Calculations on HfCl4 adsorbed on a full inhibitor layer of 1-hexene (bound by BuCHCH2 → C6H11* + ½ H2; 2.7 per nm²), less one molecule per cell, on clean Cu(111) (simulation cell cross-section 1.48 nm²) with transition-state theory on optB88-vdW//r²SCAN+rVV10 (remark: not checked against measurements; the inhibitors move aside, over an unknown barrier; with estimated vibrations) yield a Arrhenius activation energy of molecular desorption (250 °C) of 1.27 eV, a log10 of the rate constant of molecular desorption in s⁻¹ (150 °C) of 1.7, a log10 of the rate constant of molecular desorption in s⁻¹ (250 °C) of 4.6 and a log10 of the rate constant of molecular desorption in s⁻¹ (350 °C) of 6.6.

Calculations on tetrakis(dimethylamido)hafnium adsorbed on a full inhibitor layer of (dimethylamino)trimethylsilane (bound by SiMe3(NMe2) → SiC3H9* + C2H6N*; 1.1 per nm²), less one molecule per cell, on Ru(0001), with a quarter layer of O in hcp hollows (2×2) (1.76 nm² cell) with transition-state theory on r²SCAN+rVV10 (remark: not checked against measurements; with estimated vibrations) yield a Arrhenius activation energy of molecular desorption (250 °C) of 2.95 eV, a log10 of the prefactor of molecular desorption in s⁻¹ (250 °C) of 22.5, a log10 of the rate constant of molecular desorption in s⁻¹ (150 °C) of -12.7, a log10 of the rate constant of molecular desorption in s⁻¹ (250 °C) of -5.9 and a log10 of the rate constant of molecular desorption in s⁻¹ (350 °C) of -1.4.

Calculations on MoO2Cl2 adsorbed on a full inhibitor layer of butylamine (bound by BuNH2 → C4H10N* + ½ H2; 5.6 per nm²), less one molecule per cell, on TiN (100), bare (simulation cell cross-section 1.78 nm²) with transition-state theory on r²SCAN+rVV10 (remark: not checked against measurements; with estimated vibrations) yield a Arrhenius activation energy of molecular desorption (400 °C) of 4.85 eV, a log10 of the prefactor of molecular desorption in s⁻¹ (400 °C) of 19.1, a log10 of the rate constant of molecular desorption in s⁻¹ (250 °C) of -27.7, a log10 of the rate constant of molecular desorption in s⁻¹ (400 °C) of -17.2 and a log10 of the rate constant of molecular desorption in s⁻¹ (550 °C) of -10.6.

Calculations on H2 adsorbed on wurtzite CoO(0001) with 5.7 bridging OH per nm² (a model of cobalt's native oxide), carrying the product of MoO2Cl2 → MoO2Cl* + Cl* (simulation cell cross-section 1.40 nm²) with transition-state theory on r²SCAN+rVV10 (remark: not checked against measurements) yield a Arrhenius activation energy of molecular desorption (250 °C) of 0.05 eV, a log10 of the prefactor of molecular desorption in s⁻¹ (250 °C) of 12.8, a log10 of the rate constant of molecular desorption in s⁻¹ (150 °C) of 12.1, a log10 of the rate constant of molecular desorption in s⁻¹ (250 °C) of 12.3, a log10 of the rate constant of molecular desorption in s⁻¹ (350 °C) of 12.3 and a log10 of the rate constant of molecular desorption in s⁻¹ (450 °C) of 12.4.